DFT results

[HSE06] YAl3N4 [Cm, monoclinic], chromium incorporated on the aluminum sublattice, chemically ordered alloy, 2a site, 4 N neighbors, mean bond length 1.95 Å: nearest-neighbor Cr-N distance (charge state -1) = 2.00 angstrom, displacement of Cr from the lattice site in charge state -1 = 0.11 angstrom
[HSE06] alpha-trisilicon tetranitride, chromium incorporated on the silicon sublattice, substitutional on Wyckoff letter c (multiplicity 6), nitrogen coordination number 4, mean neighbour distance 1.74 Å: nearest-neighbor Cr-N distance (charge state -2) = 1.96 angstrom, displacement of Cr from the lattice site in charge state -2 = 0.10 angstrom